Calculated properties

crystal, method, remark, result
Cr(110) on Ti-ended Ti2AlC(0001) (211 MAX structure), r2SCAN+rVV10, -, interfacial work of separation 4.32 J/m²; film–substrate separation 2.42 Å
Sb2S3(100) on top of CoF2(100), r2SCAN+rVV10, -, interfacial work of separation 0.363 J/m²; shortest interatomic distance across the interface 2.41 Å; interface dipole -1.25 eV
P2/c ZnWO4(110) on R3m CsGeI3(11-20), r2SCAN+rVV10, -, interfacial work of separation 0.496 J/m²; shortest interatomic distance across the interface 1.95 Å; interface dipole 0.950 eV
F-43m GaP(110) on Pna21 MgSiN2(010), r2SCAN+rVV10, -, interfacial work of separation 1.16 J/m²; shortest interatomic distance across the interface 1.80 Å; interface dipole 0.821 eV
Au(111) in contact with Ca-terminated CaTiO3(010), r2SCAN+rVV10, this method failed a lab check: a work of adhesion's change between two substrates, interfacial work of separation 0.820 J/m²; adhesion work (no more than twice the surface energy of the metal) 0.815 J/m²; equilibrium contact angle 110 degrees
P63/mmc Ru(0001) on P212121 BeO2H2(101), r2SCAN+rVV10, this method failed a lab check: work of separation, interfacial work of separation 0.714 J/m²
Ga2Se3(010) on top of Si(110), r2SCAN+rVV10, -, interfacial work of separation 1.77 J/m²; shortest interatomic distance across the interface 2.38 Å; interface dipole -0.781 eV
MoP(10-11) on top of GaSb(110), r2SCAN+rVV10, this method failed a lab check: work of separation, interfacial work of separation 1.88 J/m²
Sr2Sn(100) on top of ZnO(10-10), r2SCAN+rVV10, -, interfacial work of separation 1.57 J/m²; shortest interatomic distance across the interface 2.39 Å; interface dipole -2.08 eV
Pm-3m YAg(110) on Fm-3m Co2FeAl(110), r2SCAN+rVV10, -, interfacial work of separation 2.94 J/m²; shortest interatomic distance across the interface 2.52 Å; contact potential difference -1.41 eV
Mg3Nb6O11(01-12) on top of InGaSb2(001) [zincblende (100)], r2SCAN+rVV10, -, interfacial work of separation 1.19 J/m²; shortest interatomic distance across the interface 2.11 Å; interface dipole -1.07 eV
Ag(111) on top of SnWO4(010), r2SCAN+rVV10, this method failed a lab check: work of separation, interfacial work of separation 0.573 J/m²
Ti3AlC2(0001) on top of LuS(100), r2SCAN+rVV10, -, interfacial work of separation 2.27 J/m²; shortest interatomic distance across the interface 2.61 Å; contact potential difference 2.23 eV
"InAs(111)A on top of BaF2(111), lattice match 2", r2SCAN+rVV10, -, interfacial work of separation 0.656 J/m²; shortest interatomic distance across the interface 2.32 Å; interface dipole 1.18 eV
R-3c Ga2O3(0001) on R-3m RbNdSe2(0001), r2SCAN+rVV10, -, interfacial work of separation 0.332 J/m²; shortest interatomic distance across the interface 2.90 Å; interface dipole 1.42 eV
Cmcm ScGe(010) on I-42m Cu2WS4(001), r2SCAN+rVV10, this method failed a lab check: work of separation, interfacial work of separation 1.16 J/m²